Computed values

Q: What does r²SCAN+U give for MnMgF4 [Cmmm]?
A: The on-site magnetic moment m_Mn is 4.27 μ_B.

Task: estimate the r²SCAN result for Al6Ba2O11 [Pnnm].
Answer: mean Bader charge on barium atoms 1.62 e, mean Bader charge on aluminum atoms 2.57 e and mean Bader charge on oxygen atoms -1.70 e

Task: estimate the r²SCAN result for AlZnCaSr [F-43m].
Answer: CIELAB lightness 81, a* (CIELAB colour) -3, CIE b* -5 and chroma C* 6

Q: What does r²SCAN give for Sn3GaMg2 [P4/mmm] (remark: elastically unstable)?
A: The ρ is 5.61 g/cm3.